## Ca3 Nb1 O8 V1 (No. 8)
LDA+U results
remark: doubtful: it includes the strain energy of another functional's geometry
excess enthalpy over a mechanical mixture of C2/m Ca3V2O8 and C2/m Ca3Nb2O8: 12.54 meV atom⁻¹